DFT results

crystal, case, method, remark, result
"Y interstitial in hydrogenated amorphous silicon carbonitride (a-SiCN:H, 21 at.% H)", E_F = E_g/2 above the VBM, PBEsol on r2SCAN geometries, not checked against measurements; the glass is a bond-switching model; the guest binds to a flaw of the glass in some cells, minimum-energy charge state q 1 e
Fe_6 supported on single-layer h-BN, "lowest-energy structure found, unreacted with the surface", rev-vdW-DF2, the same calculation in r2SCAN+rVV10 missed its lab check, energy gain per atom on clustering of isolated adatoms (positive if clustering is favorable) 2.51 eV; energy to remove one atom from the cluster as an isolated adatom 3.56 eV; excess energy per atom relative to the bulk metal 2.23 eV; average energy per atom needed to remove all atoms of the cluster from the surface to vacuum as free atoms 2.80 eV; reaction energy for dissociation into adsorbed fragments of 4 and 2 atoms 4.58 eV; reaction energy for dissociation into adsorbed fragments of 3 and 3 atoms 4.81 eV
SiF₂I₂* → SiF₂I* + I* on the Ni/Si-terminated NiSi(010) surface (lattice parameters b < a < c), -, optB88-vdW//rev-vdW-DF2, the same calculation in rev-vdW-DF2 missed its lab check, transition-state energy relative to the adsorbed reactant 0.09 eV; E_TS relative to the gas-phase reactant -0.58 eV
wurtzite gallium mononitride, "palladium-for-gallium substitution (Pd_{Ga}), charge q = 0, 2S = 3, n_def = 1×10²⁰ cm⁻³, T = 300 K, BTE-RTA", HSE06 (partly with r2SCAN force constants) + T-matrix and Boltzmann transport, the same calculation in r2SCAN missed its lab check; leaves out scattering by the defect's spin or reorientation, frequency at which the cumulative κ_L reaches 50% of its total 2.1 THz; phonon mean free path (MFP) at which cumulative κ reaches 50% of the total 910 nm